First-principles data

ordered CuGaSe0.5S1.5 (space group C2), temperature: 900, bands: hse06, carriers: holes, doping: 19 by r2SCAN's bands fitted to HSE06's (without spin-orbit coupling) => HSE06 energy gap E_g of the underlying band structure 1.94 eV
Sc2GeI2 (space group R-3m), temperature: 900, bands: hse06, carriers: holes, doping: 19 by r2SCAN's bands fitted to HSE06's (without spin-orbit coupling) => HSE06 energy gap E_g of the underlying band structure 0.41 eV
BaAgSeF (space group P4/nmm), temperature: 300, bands: hse06, carriers: electrons, doping: 19 by r2SCAN's bands fitted to HSE06's (without spin-orbit coupling) => HSE06 energy gap E_g of the underlying band structure 2.27 eV
RaTa8O14 (space group Pbam), temperature: 600, bands: hse06, carriers: holes, doping: 19 by r2SCAN's bands fitted to HSE06's (without spin-orbit coupling) => HSE06 energy gap E_g of the underlying band structure 1.02 eV
MgBeSi2As4 (space group I-4), temperature: 900, bands: hse06, carriers: holes, doping: 19 by r2SCAN's bands fitted to HSE06's (without spin-orbit coupling) => HSE06 energy gap E_g of the underlying band structure 1.78 eV
ordered Mg0.5Zn0.5SiAs2 (space group I-4), temperature: 600, bands: hse06, carriers: holes, doping: 19 by r2SCAN's bands fitted to HSE06's (without spin-orbit coupling) => HSE06 energy gap E_g of the underlying band structure 1.81 eV
ScAlCO (space group P6_3mc), temperature: 300, bands: hse06, carriers: electrons, doping: 19 by r2SCAN's bands fitted to HSE06's (without spin-orbit coupling) => HSE06 energy gap E_g of the underlying band structure 2.18 eV
ordered In0.5Ga0.5As0.5P0.5 (space group R3m), temperature: 600, bands: hse06, carriers: holes, doping: 19 by r2SCAN's bands fitted to HSE06's (without spin-orbit coupling) => HSE06 energy gap E_g of the underlying band structure 0.84 eV